tetragonal In$_{5}$Ga$_{3}$N$_{8}$ (space group P$\bar{4}$) was studied in r2SCAN, where its magnetic moment per atom equals 0.00 μB per atom. Within r2SCAN, triclinic Li$_{19}$Cd$_{10}$In$_{2}$Sn$_{8}$SbS$_{39}$ (space group P1) is found to have a magnetic moment per atom of 0.00 μB per atom. trigonal In$_{3}$GaSeS$_{5}$ (space group P3m1) was studied in r2SCAN, where its magnetic moment per atom equals 0.00 μB per atom. Within r²SCAN+U, monoclinic ZnMo$_{2}$O$_{4}$ (space group C2/m) is found to have a magnetic moment per atom of 0.00 μB per atom. Within r²SCAN+rVV10, cubic CsAt (space group Pm$\bar{3}$m) is found to have a magnetic moment per atom of 0.00 μB per atom. Within LDA, trigonal La$_{16}$Al$_{7}$N$_{12}$ (space group P$\bar{3}$m1) is found to have a magnetic moment per atom of 0.00 μB per atom. Ba2TaO4 (space group I4/mmm) was studied in r2SCAN, where its magnetic moment per atom equals 0.00 μB per atom. Within r2SCAN, monoclinic LiBa$_{32}$Y$_{16}$O$_{48}$F$_{15}$ (space group Cm) is found to have a magnetic moment per atom of 0.00 μB per atom. Within r²SCAN+rVV10, tetragonal Ni$_{2}$Cu$_{4}$InSb (space group P$\bar{4}$m2) is found to have a magnetic moment per atom of 0.00 μB per atom. Within r²SCAN+rVV10, tetragonal Sr$_{4}$ThCO$_{4}$ (space group I4/mmm) is found to have a magnetic moment per atom of 0.00 μB per atom. Within r2SCAN, orthorhombic TlIr$_{3}$O$_{6}$ (space group Cmcm) is found to have a magnetic moment per atom of 0.06 μB per atom. Within r²SCAN+rVV10, monoclinic NbTe$_{2}$ is found to have a magnetic moment per atom of 0.00 μB per atom.